DFT results

Within r2SCAN+rVV10, glassy silicon boron aluminum oxynitride (B/(Si+B+Al) = 0.06, Al/(Si+B+Al) = 0.05, N/(N+O) = 0.45) (remark: a learned potential made the glass) is found to have a Cahill-Pohl minimum thermal conductivity at 300 K of 1.4 W/(m K), a Cahill-Pohl minimum thermal conductivity at high temperature of 1.8 W/(m K), a longitudinal speed of sound of 7.99 km/s and a transverse speed of sound of 4.61 km/s. amorphous Al53Mg47 oxynitride with 9% N was studied in r2SCAN+rVV10 (remark: a learned potential made the glass), where its Cahill-Pohl minimum thermal conductivity at 300 K equals 1.4 W/(m K), its Cahill-Pohl minimum thermal conductivity at high temperature equals 1.7 W/(m K), its longitudinal speed of sound equals 7.58 km/s and its transverse speed of sound equals 4.16 km/s. glassy B-C-H-Si (26 at.% C, 16 at.% H and 5 at.% Si, balance B, ρ = 2.004 g/cm³) was studied in r2SCAN+rVV10 (remark: a learned potential made the glass), where its Cahill-Pohl minimum thermal conductivity at 300 K equals 1.8 W/(m K), its Cahill-Pohl minimum thermal conductivity at high temperature equals 3.0 W/(m K), its longitudinal speed of sound equals 10.2 km/s and its transverse speed of sound equals 6.17 km/s. glassy Ge0.09Te0.71S0.2 was studied in r2SCAN+rVV10 (remark: a learned potential made the glass; the alloy has partly unmixed; its conductivities tend to be high), where its Cahill-Pohl minimum thermal conductivity at 300 K equals 0.25 W/(m K), its Cahill-Pohl minimum thermal conductivity at high temperature equals 0.25 W/(m K), its longitudinal speed of sound equals 2.23 km/s and its transverse speed of sound equals 1.23 km/s. amorphous Ge22Sb13S44Se21 was studied in r2SCAN+rVV10 (remark: a learned potential made the glass; its conductivities tend to be high), where its Cahill-Pohl minimum thermal conductivity at 300 K equals 0.30 W/(m K), its Cahill-Pohl minimum thermal conductivity at high temperature equals 0.30 W/(m K), its longitudinal speed of sound equals 2.46 km/s and its transverse speed of sound equals 1.37 km/s. glassy Zr0.36Hf0.35La0.29O1.86 was studied in r2SCAN+rVV10 (remark: a learned potential made the glass), where its Cahill-Pohl minimum thermal conductivity at 300 K equals 0.87 W/(m K), its Cahill-Pohl minimum thermal conductivity at high temperature equals 0.97 W/(m K), its longitudinal speed of sound equals 4.95 km/s and its transverse speed of sound equals 2.54 km/s. glassy C-H (22 at.% H, balance C, ρ = 2.661 g/cm³) was studied in r2SCAN+rVV10 (remark: a learned potential made the glass; the glass is under strong stress), where its Cahill-Pohl minimum thermal conductivity at 300 K equals 2.0 W/(m K), its Cahill-Pohl minimum thermal conductivity at high temperature equals 5.3 W/(m K), its longitudinal speed of sound equals 14.2 km/s and its transverse speed of sound equals 8.56 km/s. glassy Ge0.24As0.2Te0.56 was studied in r2SCAN+rVV10 (remark: a learned potential made the glass; its conductivities tend to be high), where its Cahill-Pohl minimum thermal conductivity at 300 K equals 0.26 W/(m K), its Cahill-Pohl minimum thermal conductivity at high temperature equals 0.26 W/(m K), its longitudinal speed of sound equals 2.30 km/s and its transverse speed of sound equals 1.24 km/s. Within r2SCAN+rVV10, glassy Si0.62Al0.18P0.13Mg0.07O1.9 (remark: a learned potential made the glass) is found to have a Cahill-Pohl minimum thermal conductivity at 300 K of 1.0 W/(m K), a Cahill-Pohl minimum thermal conductivity at high temperature of 1.2 W/(m K), a longitudinal speed of sound of 5.80 km/s and a transverse speed of sound of 3.44 km/s. Within r2SCAN+rVV10, glassy C-Si-H (26 at.% Si and 18 at.% H, balance C, ρ = 2.434 g/cm³) (remark: a learned potential made the glass) is found to have a Cahill-Pohl minimum thermal conductivity at 300 K of 1.7 W/(m K), a Cahill-Pohl minimum thermal conductivity at high temperature of 2.6 W/(m K), a longitudinal speed of sound of 9.90 km/s and a transverse speed of sound of 5.85 km/s. amorphous Al62Y21Hf17 oxide was studied in r2SCAN+rVV10 (remark: a learned potential made the glass), where its Cahill-Pohl minimum thermal conductivity at 300 K equals 1.2 W/(m K), its Cahill-Pohl minimum thermal conductivity at high temperature equals 1.4 W/(m K), its longitudinal speed of sound equals 6.25 km/s and its transverse speed of sound equals 3.30 km/s. glassy silicon magnesium oxynitride (Mg/(Si+Mg) = 0.32, N/(N+O) = 0.4) was studied in r2SCAN+rVV10 (remark: a learned potential made the glass), where its Cahill-Pohl minimum thermal conductivity at 300 K equals 1.4 W/(m K), its Cahill-Pohl minimum thermal conductivity at high temperature equals 1.8 W/(m K), its longitudinal speed of sound equals 7.82 km/s and its transverse speed of sound equals 4.46 km/s.